Calculations on CuSO4 [Pnma] with r2SCANh yield a calculated minimum direct band gap of 2.94 eV.